DFT results

NbCr2Mn3Ru6 in C2/m | hybrid DFT (HSE06) | net magnetization 1.28 Bohr magnetons per atom
YSc2S3 in P-3m1 | DFT-PBEsol | K0 107 GPa